First-principles data

* α-cristobalite SiO2(101) surface with 4.9 single silanol groups per nm², O atom (in H2IO3Si; bonded to H and O; accepting an H bond from O, donating an H bond to O) of the adsorbed product of the step O-SiH2I* + O3 → O-SiHI(OOOH)* (earlier: SiH2I2 binds at O-H and loses I as HI), adsorbed at an areal density of 0.61/nm²: HSE06 ΔSCF on r2SCAN+rVV10 geometries (remark: its lab check passed, but had no case like this; the product may have lower forms) EB(O 1s) (adsorbate-free surface E_vac = 0, calibrated to one experimental line) 539.86 eV, EB(O 1s) − EB(substrate O 1s) 1.91 eV
* hydroxylated monoclinic HfO2(-111) surface (2.3 terminal OH/nm², 2.3 bridging OH/nm²), O atom (in C6H14O3V; bonded to C and V, and to Hf of the surface; one of 2 alike) of the adsorbed product of the step O-H* + VO(OiPr)3 → O-VO(OiPr)2* + iPrOH, adsorbed at an areal density of 0.76/nm²: PBEsol ΔSCF on r2SCAN+rVV10 geometries (remark: its lab check passed, but had no case like this; the product may have lower forms) EB(O 1s) (adsorbate-free surface E_vac = 0, calibrated to one experimental line) 536.77 eV, EB(O 1s) − EB(substrate O 1s) 1.43 eV